Simulation summary

We ran r²SCAN on Zn2Pt3O8 (C2/m, No. 12) and found that its polaronic electron mass is 1.5 m_0.
We ran r²SCAN on layered perovskite calcium pyroniobate (P2_1, No. 4) and found that its polaronic electron mass is 6.4 m_0 and its Fröhlich coupling constant α for holes is 6.71.
We ran r2SCAN+rVV10 and r2SCAN on CuAu-ordered Ga2SbAs (P-4m2) and found that its polaronic electron mass is 0.034 m_0 and its polaron effective mass mp* (holes) is 0.25 m_0.
We ran r2SCAN+rVV10 and r2SCAN on H14SiC4N2F6 (P-1, No. 2) and found that its polaronic electron mass is 6.4 m_0.
We ran r²SCAN on CdZnO2 (Pna21) and found that its polaronic electron mass is 0.13 m_0.
We ran r²SCAN on Ba4Nb2WO12 (R3m, No. 160) and found that its polaronic electron mass is 3.1 m_0.
When K4Hf5O12 (P-3m1) is calculated with r²SCAN, the polaronic electron mass is 2.6 m_0.
We ran r2SCAN+rVV10 and r2SCAN on PdSe2O5 (C2/c, No. 15) and found that its polaronic electron mass is 5.0 m_0.
We ran r2SCAN+rVV10 and r2SCAN on lithium formate monohydrate (CH3LiO3) and found that its polaronic electron mass is 16 m_0.
We ran r²SCAN on CuCo4InSe8 (F-43m, No. 216) and found that its polaronic electron mass is 0.56 m_0 and its polaron effective mass mp* (holes) is 2.5 m_0.
We ran r²SCAN on MgSb2O4 (P42/mbc) and found that its polaronic electron mass is 2.1 m_0.
When Pb3GeO5 (P2_1, No. 4) is calculated with r²SCAN, the polaronic electron mass is 1.4 m_0.
We ran r2SCAN+rVV10 and r2SCAN on ordered Sr0.625Ca0.375Te (R-3m, No. 166) and found that its polaronic electron mass is 0.53 m_0.
We ran r2SCAN+rVV10 and r2SCAN on C2H4Ba2F2O6S2 (P21/c) and found that its polaronic electron mass is 4.7 m_0.
When LiSmO2 (P2_1/c, No. 14) is calculated with r²SCAN, the polaronic electron mass is 4.6 m_0.
When brannerite-type magnesium metavanadate is calculated with r²SCAN, the polaronic electron mass is 9.6 m_0.
When Sc4Ti3O12 (P1) is calculated with r²SCAN, the polaronic electron mass is 14 m_0.
When ordered Ba2Ge0.5Si0.5S4 (Pmc2_1, No. 26) is calculated with r2SCAN+rVV10 and r2SCAN, the polaronic electron mass is 2.0 m_0.
We ran r2SCAN+rVV10 and r2SCAN on Cs2Te5 (Cmcm, No. 63) and found that its polaronic electron mass is 0.51 m_0.
When Nb12MoO33 (P1, No. 1) is calculated with r²SCAN, the polaronic electron mass is 1.8 m_0.
When Cs2Al2As2O7 (Imm2, No. 44) is calculated with r²SCAN, the polaronic electron mass is 3.8 m_0.
When Ti(TeO3)2 (P2_1/c, No. 14) is calculated with r²SCAN, the polaronic electron mass is 1.7 m_0.
When Ba2RuH6 (Fm-3m, No. 225) is calculated with r²SCAN, the polaronic electron mass is 3.6 m_0.
When Bi4Nb2O11 (P-1, No. 2) is calculated with r²SCAN, the polaronic electron mass is 6.1 m_0.
When Sr7Zr(BO3)6 (R-3, No. 148) is calculated with r²SCAN, the polaronic electron mass is 8.4 m_0.
We ran r²SCAN on SrBi2O4 (I4_1, No. 80) and found that its polaronic electron mass is 2.0 m_0.
When Pd(O2)F2 (P-1, No. 2) is calculated with r2SCAN+rVV10 and r2SCAN, the polaronic electron mass is 3.5 m_0 and the polaron effective mass mp* (holes) is 8.4 m_0.
When MgNb4O10 (P1, No. 1) is calculated with r²SCAN, the polaronic electron mass is 1.7 m_0.
We ran r2SCAN+rVV10 and r2SCAN on orpiment (arsenious sulfide) and found that its polaronic electron mass is 1.5 m_0.
We ran r²SCAN on GaZrSbO6 (P4_2nm, No. 102) and found that its polaronic electron mass is 0.69 m_0.
We ran r²SCAN on La2MgTiO6 (P21/c) and found that its polaronic electron mass is 8.4 m_0.
When TiV2O7 (Pa-3, No. 205) is calculated with r²SCAN, the polaronic electron mass is 1.5 m_0.